Simulation summary

[r2SCAN-L] RhPdIn2 (space group Fm-3m): density of states within about 0.2 eV of the Fermi level = 0.527 states/eV per atom, mean Fermi velocity = 6.622 10⁵ m/s, energy relative to the P4/mmm (form 1) structure = 3.70 meV/atom
[DFT-LDA] SnGeS3 (space group P-31m): density of states within about 0.2 eV of the Fermi level = 0.471 states/eV per atom
[DFT (PBEsol)] Rb2NbCl6 (space group Fm-3m), on the lattice of Rb2NbBr6: density of states within about 0.2 eV of the Fermi level = 1.301 states/eV per atom, shear modulus (Hill average) = 2.93 GPa, Young's modulus (Hill average) = 7.02 GPa, elastic constant C11 = 7.97 GPa, elastic constant C12 = 1.87 GPa, elastic constant C44 = 2.84 GPa
[optB88-vdW] CoZn (space group P4/mmm): density of states within about 0.2 eV of the Fermi level = 1.575 states/eV per atom, mean Fermi velocity = 2.295 10⁵ m/s, spin polarisation near the Fermi level = -77.53 %, largest spin moment on one atom = 1.078 μB
[DFT (PBEsol)] TaAl (space group P4/mmm): density of states within about 0.2 eV of the Fermi level = 0.386 states/eV per atom, mean Fermi velocity = 5.717 10⁵ m/s
[DFT (PBEsol)] Hf4MoWPb2 (space group P4/mmm): density of states within about 0.2 eV of the Fermi level = 0.521 states/eV per atom
[r2SCAN meta-GGA] Sr4Al2Ge2BiAs (space group Pm): density of states within about 0.2 eV of the Fermi level = 0.218 states/eV per atom
[DFT (PBEsol)] Mn2FeCo (space group Amm2), +0.5% biaxial strain in the (001) plane: density of states within about 0.2 eV of the Fermi level = 1.314 states/eV per atom, energy relative to the unstrained cell = 0.919 meV/atom, mean in-plane stress, positive in tension = 2.892 GPa
[r2SCAN+SOC] MgTi2Pt4Zn (space group R-3m): density of states within about 0.2 eV of the Fermi level = 0.643 states/eV per atom
[OFR2] CuGeF6 (space group R-3): density of states within about 0.2 eV of the Fermi level = 0.568 states/eV per atom, spin polarisation near the Fermi level = -100 %, largest spin moment on one atom = 0.785 μB
[HSE12] Pd3In (space group Pm-3m), +3.6% biaxial strain in the (110) plane: density of states within about 0.2 eV of the Fermi level = 0.309 states/eV per atom, mean Fermi velocity = 8.159 10⁵ m/s
[DFT-LDA] 2H-NbSe2, +1% uniaxial strain along [11-20]: density of states within about 0.2 eV of the Fermi level = 0.937 states/eV per atom, energy relative to the unstrained cell = 0.785 meV/atom, uniaxial stress, positive in tension = 1.228 GPa